Compound	Case	Functional	Remark	Result
gas-phase reaction GaH2(NEtMe) → GaH2 + NEtMe	-	ωB97M-V//PBE0-D3(BJ)	not checked against measurements	bond dissociation enthalpy at 298 K 331.5 kJ mol⁻¹; reaction Gibbs free energy at 298 K and 1 bar 279 kJ mol⁻¹; reaction Gibbs free energy at 500 K and 1 bar 245 kJ mol⁻¹; reaction Gibbs free energy at 700 K and 1 bar 211 kJ mol⁻¹
alpha-quartz silica	Vac<sub>O</sub>-Vac<sub>Si</sub> complex, μ<sub>tot</sub>(q = +1) = 1 μB, μ<sub>tot</sub>(q = 0) = 0 μB	DD-r²SCAN	one charge is never the lowest (negative U); such values missed their lab check	Franck–Condon shift d<sub>FC</sub> in charge state +1, from the geometry of charge state 0 2.05 eV; mean number of phonons emitted (Huang–Rhys factor) on relaxing in charge state +1 from the charge 0 geometry 54; effective mode energy in charge state +1, one-dimensional +1/0 configuration coordinate 33 meV; Franck–Condon shift d<sub>FC</sub> in charge state 0, from the geometry of charge state +1 2.31 eV; mean number of phonons emitted (Huang–Rhys factor) on relaxing in charge state 0 from the charge +1 geometry 54; effective mode energy in charge state 0, one-dimensional +1/0 configuration coordinate 39 meV